DFT results

| Formula | Space group | System | Functional | Remark | Result |
|---|---|---|---|---|---|
| clean (110) facet of Mo | - | reaction MoO2Cl2 → MoO2Cl* + Cl* at a full inhibitor layer of isopropanol (bound by iPrOH → C3H7O* + ½ H2; 3.9 per nm²), 1.54 nm² supercell | rev-vdW-DF2//r2SCAN+rVV10 | not checked against measurements; the inhibitors move aside, over an unknown barrier | reaction energy (from the separated reactants to the adsorbed products) -3.84 eV |
| an extra Sr atom in hydrogenated amorphous silicon nitride (SiN:H) with 20% H | - | charge 0, mean over cells' lowest sites | DD-PBE0 on r2SCAN geometries | not checked against measurements; the glass is a bond-switching model; the guest binds to a flaw of the glass in some cells | solution energy (against a free Sr atom) -3.73 eV |
| molybdenum disilicide | I4/mmm | Ge_Si | r2SCAN | not checked against measurements | formation energy relative to that of Ge's most stable site (extreme Mo-rich limit, where a native defect costs no energy) 0.00 eV; formation energy relative to that of Ge's most stable site (extreme Si-rich limit, where a native defect costs no energy) 0.00 eV; formation energy relative to that of Ge's most stable site (chemical potentials midway between their two extremes) 0.00 eV |
| Si-H scission by HF2⁻ (aq., Si(GeH3)F2-H cluster for SiGe) | - | plus 3 explicit H2O, etchant conc. 1 M, proceeding associatively | B3LYP-D4/C-PCM | this method missed its lab check | Gibbs energy rise at 25 °C (between the two points that set ωB97M-V's barrier) 40.0 kJ/mol |
| silicon | - | Y_i, most stable geometry for each charge state | HSE06 | - | relaxation volume (charge +2, Fermi level at the valence band top) 25.4 Å³; relaxation volume (charge +2, Fermi level at the conduction band bottom) 19.7 Å³; slope of the formation energy with tensile biaxial strain in the (001) plane (charge +2, Fermi level at the valence band top) -195 meV/%; slope of the formation energy with tensile strain under uniaxial stress along [110] (charge +2, Fermi level at the valence band top, minimum over orientations) -94 meV/%; slope of the formation energy with tensile strain under uniaxial stress along [110] (charge +2, Fermi level at the valence band top, maximum over orientations) -89 meV/% |
| amorphous Ga-Zn oxide (Ga:Zn = 1:1) | - | Ga atom (bonded to 4 O; 3.93 Å from the defect) at an O vacancy (charge +2; the missing O was bonded to 1 Ga and 3 Zn; nearest metals Ga at 2.1 Å, Zn at 2.2 Å, Zn at 2.2 Å, Zn at 2.2 Å and Ga at 3.0 Å) | LAK on r2SCAN geometries | such values missed their lab check; a learned potential made the glass; includes a lasting rearrangement of the glass | quadrupole coupling C_Q of ⁷¹Ga -13.8 MHz |
| tetragonal (P42/nmc) HfO2 with La on 3.12% of the cation sites and Ta on 3.12% of the cation sites | - | stress-free, one quasi-random Hf30LaTaO64 cell | r2SCAN+rVV10 | the tetragonal cell is distorted, and is tetragonal only on average | density 10.385 g/cm³; effective polar phonon frequency 198 cm-1 |
| uncovered (111) face of iridium | - | surface Ir atom (bonded to 9 Ir, and to F of the adsorbate; level with the adsorbate-free surface's top heavy atom; one of 3 alike) beside reacted SF6 (split into F3S (on Ir) and 3 × F (on Ir)), surface concentration Γ = 0.98 nm⁻² | RPBE ΔSCF on r2SCAN+rVV10 geometries | its lab check passed, but had no case like this; other products may be lower | core-level Ir 4f7/2 binding energy (from the Fermi level, calibrated to one measured line) 60.88 eV; core-level Ir 4f7/2 binding-energy shift (relative to the substrate's own line) 0.07 eV |
| BBB adsorbed on Ru/Si-terminated CsCl-type RuSi(110) | - | - | RPBE//rev-vdW-DF2 | the same calculation in rev-vdW-DF2 missed its lab check; the surface itself rearranges | formation energy (against BH3(g) and H2(g)) -0.71 eV |
| O-deficient site (V_O) with added Cl close to the a-Al2O3/a-InGaZnO4 interface | - | a-InGaZnO4 side of interface 2, d = 0.7 Å | r2SCAN | one site in one model; a lower structure may be missing; not checked against measurements | binding energy (positive if bound) relative to a free Cl atom (Fermi level at the VBM of amorphous InGaZnO4) 1.89 eV; binding energy (positive if bound) relative to a free Cl atom (Fermi level at mid-gap of amorphous InGaZnO4) 2.65 eV; binding energy (positive if bound) relative to a free Cl atom (Fermi level at the CBM of amorphous InGaZnO4) 3.40 eV |
| gas-phase release of a singly charged fluorine cation from OsOF4⁺ to form OsOF3 | - | - | ωB97M-V//ωB97X-D3(BJ) | not checked against measurements; far from the other functionals | dissociation energy at 0 K 9.88 eV |
| gaseous InMe(NCO) | - | name: (isocyanato)(methyl)indium | PBE0-D3(BJ)//ωB97X-D3(BJ) | not checked against measurements | vertical ionization energy 7.93 eV; adiabatic ionization energy 6.96 eV; vertical electron affinity 1.69 eV; adiabatic electron affinity 2.12 eV; anion vertical detachment energy 2.40 eV |